RPBE//rev-vdW-DF2 gives the reaction Sc(Me-amd)2* + H* → Sc(Me-amd)* + HMe-amd* on Al/Sc-terminated Al3Sc(111) (HMe-amd: N,N'-dimethylacetamidine, Me-amd: N,N'-dimethylacetamidinate) an energy barrier measured from the isolated adsorbed reactants of 2.31 eV.

r²SCAN+rVV10 gives the reaction imidazole → C3H3N2* + H* (by C-H scission) on bare W(110) slab (1.13 nm² supercell) (remark: not checked against measurements) an annealed-surface reaction energy, separated reactants to adsorbed products of -3.29 eV.

DFT-r2SCAN predicts that a Zn atom (neighbours O at 1.93, 1.94 and 1.99 Å; H at 1.72 and 1.90 Å; nearest metal Ga at 2.91 Å; 1.72 Å from the defect) at an O vacancy holding two H (charge 0; as two H on metals; the missing O was bonded to 2 In and 2 Zn; nearest metals Zn at 1.8 Å, In at 2.2 Å, In at 2.4 Å, Zn at 3.0 Å and Ga at 3.4 Å) in amorphous In-Ga-Zn oxide (In:Ga:Zn = 1:1:2) (remark: not checked against measurements; a learned potential made the glass; with the core hole its sign may differ) has an initial-state ΔBE(Zn 1s) vs. the Zn mean in the defect-free film of 0.03 eV and an initial-state chemical shift of the Zn 1s XPS binding energy from the same atom's defect-free value of 0.63 eV.

HSE06 on r²SCAN geometries predicts that a Zn atom (bonded to 5 O; 3.11 Å from the defect) at interstitial H (charge -1; as a hydroxyl; nearest metals In at 2.6 Å, In at 2.7 Å, In at 2.8 Å, In at 2.9 Å and In at 2.9 Å) in amorphous indium zinc oxide with an atomic In:Zn ratio of 5:1 (remark: such values missed their lab check; a learned potential made the glass; it may ionize in a larger cell; metals trap two of the electrons, and in HSE06 such forms are almost never as stable as charge +1; includes a lasting rearrangement of the glass) has a ⁶⁷Zn NQCC (C_Q) of 29.6 MHz.

r²SCAN+rVV10 gives Mg-doped zincblende Al0.75Sc0.25N (6.25% cation substitution) with charge-compensating vacancies on 2.08% of the N sites (fully relaxed Al33Sc12Mg3N47 supercell, one special quasi-random structure) an Al effective coordination number of 4.0, a mean Al bond length of 1.908 Å, a Sc effective coordination number of 3.8, a mean Sc bond length of 2.058 Å, a Mg effective coordination number of 3.3 and a mean Mg bond length of 2.006 Å.

DFT-HSE06 gives a substitutional Ru impurity at the In site (RuIn) in bixbyite indium sesquioxide (space group #206) (8a site, CN = 6 (O), d_avg = 2.18 Å) a 0–0 transition energy for hole capture starting from charge state +1 of 1.33 eV, a relaxation energy E_rel (hole capture, initial charge +1) of 0.71 eV, an avg. phonon energy (h⁺ capture at q = +1) of 66 meV, a lower limit on the Huang–Rhys factor for hole capture by a center of charge +1 of 10.8, a classical barrier ΔEb for non-radiative hole capture in the +1 charge state of 0.13 eV and a free-to-bound emission peak (radiative hole capture, initial q = +1) of 0.62 eV.

ωB97M-V//ωB97X-D3(BJ) predicts that the gas-phase dissociative electron attachment e⁻ + InMe(OH)2 → In(OH)2 + CH3⁻ (remark: not checked against measurements) has a thermochemical threshold at 0 K of 2.64 eV.

rev-vdW-DF2 gives NiF2 adsorbed on Ni/Si-terminated NiSi(111) (remark: this method missed its lab check on binding energies; some starts fell apart, so it may be short-lived) a harmonic ΔG_ads at 200 °C, 10 Pa of -3.11 eV, a harmonic ΔG_ads at 300 °C, 10 Pa of -2.84 eV and a harmonic ΔG_ads at 400 °C, 10 Pa of -2.58 eV.

harmonic transition-state theory on RPBE//rev-vdW-DF2 gives the reaction Mo(N(CH3)2)4* + H* → Mo(N(CH3)2)3* + HN(CH3)2* on Mo(110) a log10(kf/s⁻¹) at 200 °C, per site at unit coverages of -1.0, a log10(kf/s⁻¹) at 300 °C, per site at unit coverages of 1.5, a log10(kf/s⁻¹) at 400 °C, per site at unit coverages of 3.2 and a log10(k_rev/s⁻¹) at 300 °C, per site at unit coverages of -12.9.

r²SCAN+rVV10 gives Zn and Hf co-doped wurtzite GaN (12.5% and 12.5% of cation sites, respectively) (fully relaxed Ga36Zn6Hf6N48 supercell, one special quasi-random structure) (remark: not checked against measurements) a cell length a of 3.242 Å and a unit-cell parameter c of 5.198 Å.

LAK on r²SCAN geometries predicts that an In atom (neighbours O at 2.06, 2.11, 2.14, 2.17 and 2.30 Å; nearest metal Ga at 2.92 Å; 2.34 Å from the defect) at an O vacancy (charge +1; the missing O was bonded to 3 In and 1 Ga; nearest metals Ga at 2.1 Å, In at 2.1 Å, In at 2.3 Å, In at 2.5 Å and Ga at 3.3 Å) in amorphous indium gallium oxide with an atomic In:Ga ratio of 1:1 (remark: a learned potential made the glass; this form is never the stable one in HSE06) has a local s spin magnetization inside the PAW sphere of 0.010 electrons, a np↑ − np↓ within the atomic PAW sphere of 0.008 electrons and a d spin density integrated over the atom's PAW sphere of 0.005 electrons.

DFT-r2SCAN gives a Ga atom (bonded to 4 O; 3.11 Å from the defect) at interstitial H (charge -1; as H on metal; nearest metals In at 1.8 Å, In at 1.9 Å, Ga at 3.1 Å, Ga at 3.2 Å and Zn at 3.4 Å) in a-InGaZnO4 (remark: not checked against measurements; a learned potential made the glass; usually not the lowest form at this charge; includes a lasting rearrangement of the glass; without the cell's charged background, about 0.2 eV higher per unit of positive charge; with the core hole its sign may differ) an initial-state ΔBE(Ga 1s) vs. the Ga mean in the defect-free film of -0.15 eV and an initial-state chemical shift of the Ga 1s XPS binding energy from the same atom's defect-free value of -0.12 eV.

ωB97M-V//ωB97X-D3(BJ) predicts that the gas-phase dissociative electron attachment e⁻ + SnCl3(OH) → SnCl3⁻ + OH (remark: not checked against measurements) has a thermochemical threshold at 0 K of -0.49 eV.

PBE0-D3(BJ)/SMD//B3LYP-D4 with 12 explicit outer waters gives C3H3N2⁻ binding to [Fe(H2O)6]³⁺ in water (giving [Fe(C3H4N2)(OH)(H2O)4]²⁺ + H2O) (ligand, in any protonation state: pyrazole) (remark: the same calculation in ωB97M-V/SMD missed its lab check; the method's mean absolute error on like measurements is 2.2 log units) a log10 of the stability constant at 25 °C of 13.2.

rev-vdW-DF2 gives WSi2(s) formation via WCl6(g) + 5/2 Si2H6(g) → WSi2(s) + 3 SiCl2(g) + 15/2 H2(g) (remark: this method missed its lab check, putting depositions too far uphill) a ZPE-uncorrected reaction energy (electronic energies only) of -0.95 eV, a Gibbs reaction energy at 200 °C, all gases at 1 bar each of -5.45 eV, a Gibbs reaction energy at 300 °C, all gases at 1 bar each of -6.30 eV and a Gibbs reaction energy at 400 °C, all gases at 1 bar each of -7.14 eV.

DFT-PBEsol gives the band of the bend of OH bonded to two Al (the 2nd highest in wavenumber of 3 such; one mode per cell) at the reacting site before the step O-H* + Hf(MeCp)2Me(OMe) → O-Hf(MeCp)2(OMe)* + CH4 on hydroxylated alpha-Al2O3 (0001) carrying 15.3 × 10¹⁴ bridging OH/cm² (cell area 1.4 nm²) (remark: not checked against measurements; less sure, as it couples to atoms that were held; rough, from few k-points) an absolute IR intensity A per cell (E ∥ surface, both directions summed) of 17 km/mol.

PBE0-D4//rev-vdW-DF2 gives solid Ba(diglyme)(C2H12B2N)2 (C2H12B2N has SMILES [BH3-][N+]([BH3-])(C)C) (molecular crystal, space group Pnma, 4 formula units per primitive cell, hypothetical packing copied from the Ca analogue) (remark: the same calculation in rev-vdW-DF2 missed its lab check on differences between like compounds) a ΔE_sub (static, no vibrations) of 131.0 kJ mol⁻¹, a sublimation enthalpy at 298 K, estimated as the static lattice energy magnitude minus 2RT of 126.0 kJ mol⁻¹ and a DFT-D4 dispersion term in the electronic sublimation energy of 108.6 kJ mol⁻¹.

r²SCAN-D4//ωB97X-D3(BJ) gives the gas-phase ion-pair formation e⁻ + AlMe2(StBu) → AlMe(StBu)⁺ + CH3⁻ + e⁻ (remark: not checked against measurements) a thermochemical threshold at 0 K of 9.39 eV.

DFT-PBEsol predicts that zinc blende AlN with Y on 16.7% of the cation sites (stress-free, one quasi-random Al40Y8N48 cell) (remark: not checked against measurements) has a relative energy (wurtzite phase = 0) of -6.8 meV per formula unit.

a collision-limit estimate on CCSD(T)//PBE0-D3(BJ) predicts that the gas-phase reaction PMe2(OMe) → PMe2 + OMe (remark: not checked against measurements) has a log10 of the upper limit to the high-pressure-limit rate constant (s⁻¹) at 200 °C of -20.4, a log10 of the upper limit to the high-pressure-limit rate constant (s⁻¹) at 300 °C of -13.6 and a log10 of the upper limit to the high-pressure-limit rate constant (s⁻¹) at 400 °C of -8.9.

DFT-r2SCAN gives an extra Ru atom in amorphous Si4O5N2 (charge +3, Fermi level at mid-gap, mean over cells' lowest sites) (remark: not checked against measurements; a learned potential made the glass) a formation energy in the Ru-rich limit (bulk Ru reference) of 8.51 eV and a solution energy (atomic Ru reference) of 2.24 eV.

ωB97M-V//PBE0-D3(BJ) gives the gas-phase reaction [B(OEt)3]2 → 2 B(OEt)3 (remark: not checked against measurements; the dimer is a loose pair) a ΔH_diss(298 K) of 31.8 kJ mol⁻¹, a ΔG (298 K, 1 bar) of -22 kJ mol⁻¹, a ΔG (500 K, 1 bar) of -62 kJ mol⁻¹ and a ΔG (700 K, 1 bar) of -101 kJ mol⁻¹.

r²SCAN+rVV10 gives O on S's site in 2H-WS2 (space group P63/mmc) an oxygen Bader net charge at a total defect charge of 0 of -1.12 e.

DFT-HSE06 gives Cu on Si's site in α-quartz SiO2 (space group P3221) (charge 0, spin 3/2, about C2 symmetry, nucleus: Si with 4 O at 1.61 to 1.63 Å, 3.11 Å from the atom with the most spin, mean of 2 alike, the higher in isotropic coupling's size of 2 such) (remark: the isotropic part lacks core polarization) a ²⁹Si isotropic hyperfine coupling constant of 3.32 MHz and a b(²⁹Si) (A∥ = a + 2b) of -0.93 MHz.

DFT-HSE06 predicts that O_N in the TiN(001)/a-HfO2/TiN(001) stack with 5.2 excess O per nm² (electrode site coordinated to 6 Ti, 4.3 Å in from interface 1, density per area 8.6×10¹³ cm⁻²) (remark: one site in one model) has an atoms-in-molecules (AIM) net charge on the oxygen atom of -1.50 e.

PBE0-D3(BJ)/SMD//B3LYP-D4 with no outer waters gives the aqueous conversion of [Ni(C6H8N3O2)(H2O)3]⁺ (octahedral, triplet, ligand bound by 1 amine N, 1 carboxyl O and 1 ring N, protonated at ring N) to [Ni(C6H8N3O2)(H2O)2]⁺ (square pyramidal, triplet, ligand bound by 1 amine N, 1 carboxyl O and 1 ring N, protonated at ring N) (balanced by liquid water; ligand, in any protonation state: L-histidinate) (remark: not checked against measurements) a standard-state Gibbs free energy change (25 °C) of 18.7 kJ mol⁻¹.

detailed balance with unit sticking on optB88-vdW//rev-vdW-DF2 predicts that AlH2(EtCp) adsorbed on Al/Ir-terminated IrAl(110) (remark: the same calculation in rev-vdW-DF2 missed its lab check on binding energies; a bond is so stretched that an adsorbate may be little more than its pieces; a pose with a barely broken bond is lower; some starts fell apart, so it may be short-lived) has a desorption rate constant at 200 °C, log10(k/s⁻¹) of -15.7, a desorption rate constant at 300 °C, log10(k/s⁻¹) of -9.8 and a desorption rate constant at 400 °C, log10(k/s⁻¹) of -5.7.

r²SCAN-D4//ωB97X-D3(BJ) gives the gas-phase dissociative electron attachment e⁻ + SiMe2(NH2)2 → SiMe(NH2)2 + CH3⁻ (remark: not checked against measurements) a thermochemical threshold at 0 K of 3.76 eV.

DFT-r2SCAN gives W at an interstitial site (W_i) in CoSi2 (cobalt disilicide) (space group #225) (remark: not checked against measurements) a ΔEf relative to the most stable W site (Co-rich limit set by E_f = 0 for a native defect) of 0.15 eV, a ΔEf relative to the most stable W site (Si-rich limit set by E_f = 0 for a native defect) of 0.00 eV and an E_f − E_f,min for W sites at mid-range chemical potentials of 0.00 eV.

r²SCAN+rVV10 gives a free-standing (001) slab of monoclinic (P21/c) ZrO2 with 6 cation layers (under -3% biaxial strain, clean surfaces) (remark: the same calculation in HSE06 missed its lab check; the k-mesh can miss a band edge) an ionization energy from the bulk VBM averaged over both surfaces of 7.95 eV.

DD-PBE0 on HSE06 geometries gives P on Si's site next to P on Si's site in β-Si3N4 (space group P63/m) (charge +1, spin 1/2, about C1 symmetry, nucleus: Si with 4 N at 1.73 to 1.76 Å, 2.94 Å from the atom with the most spin) (remark: this charge is never the stable one) a net unpaired spin inside the atomic Voronoi polyhedron of 0.004 electrons.

r²SCAN+rVV10 predicts that Ca and Si co-doped wurtzite GaN (12.5% and 12.5% of cation sites, respectively) (fully relaxed Ga36Ca6Si6N48 supercell, one special quasi-random structure) has a Ga effective coordination number of 3.8, a mean Ga bond length of 1.945 Å, a Si effective coordination number of 3.9, a mean Si bond length of 1.780 Å, a Ca effective coordination number of 4.0 and a mean Ca bond length of 2.244 Å.